DFT results

formula & space group & case & theory & remark & result & measured \\
\hline
K2HgTe2 & C2/m & (010) surface, 10.6 Å film & LDA & - & VBM depth below vacuum 4.9 eV & - \\
La3Zn2Al & P4/mmm & (110) surface, 7.8 Å film & optB88-vdW & doubtful: it includes the strain energy of another functional's geometry & surface energy γ 0.9 J m-2 & - \\
ScZrPd4Ga2 & P-6m2 & neutral Zr interstitial, 32-atom cell & r2SCAN+SOC & - & density of states within about 0.4 eV of the Fermi energy 0.488 states/eV per atom & - \\
HfO$_{2}$ & P4$_{2}$/nmc & substitutional vanadium impurity at the Hf site, 1 in 16 & DSH & - & calculated largest spacing between adjacent energy levels near the Fermi level 5.101 eV; calculated gap between the highest occupied and lowest unoccupied levels 5.101 eV; net spin magnetisation per cell 1 μ_B; largest local magnetic moment (spin contribution) 0.852 μ_B & undoped HfO2 (phase not stated): band gap 5.5 eV (approximate) \\
FeGa & R$\bar{3}$m & substitutional Os impurity at the Fe site (site 2 of 3), 1 in 13 & r2SCAN & - & density of states within about 0.4 eV of the Fermi energy 0.515 states/eV per atom; spin polarization near the Fermi level -39.59 %; net spin magnetisation per cell 28.03 μ_B; largest local magnetic moment (spin contribution) 2.628 μ_B & - \\
Sc$_{3}$RhCu$_{2}$ & P$\bar{3}$m1 & (10$\bar{1}$0) facet, 11.8 Å film & r2SCAN & - & surface energy γ 1.7 J m-2 & - \\
Fe6CoSi & P4/mmm & neutral Si vacancy, 32-atom cell & r2SCAN & - & mean outward relaxation of the nearest neighbours around the defect -0.106 Å; maximum host-atom displacement 0.106 Å & - \\
TlSnCl$_{3}$ & R$\bar{3}$ & neutral Tl-site vacancy, 30-atom cell & r2SCAN+rVV10 & - & net spin magnetisation per cell 1 μ_B; largest local magnetic moment (spin contribution) 0.243 μ_B & - \\
TaCo$_{2}$ & Fd$\bar{3}$m & substitutional Na impurity at the Co site, 1 in 16 & PBEsol & - & a-axis length 6.693 Å; avg. dopant–NN distance (6 neighbors) 2.429 Å; relative change in mean atomic volume 2.227 % & - \\
InS & P$\bar{1}$ & - & DD-RSH-CAM & - & calculated band gap 2.0 eV & InS (β, orthorhombic, Pnnm): band gap 2.07 eV (indirect) \\
AgSO$_{4}$ & I$\bar{4}$ & (100) facet, 11.7 Å film & HSEsol & - & calculated band gap 0.0 eV & - \\
HfTa$_{2}$Ge$_{2}$ & P4/mbm & (100) facet, 6.9 Å film & HSE06 & - & calculated band gap 0.0 eV & - \\